Cr2Th3N6(001) slab (No. 139); r²SCAN; work function 2.8 eV
Y2Ir2Ge(101) slab (No. 71); r²SCAN; work function 3.2 eV
GdGaSn2(110) slab (No. 123); r²SCAN; work function 4.0 eV
Ho3Fe2Ge4(100) slab (No. 12); r²SCAN; work function 3.0 eV